Calculated properties

formula, space group, theory, cell volume per atom [Å³ per atom]
Li2Mn4CdP4, P222, r2SCAN, 18.2
monoclinic AlSbO4, P2/c, PBE, 10.4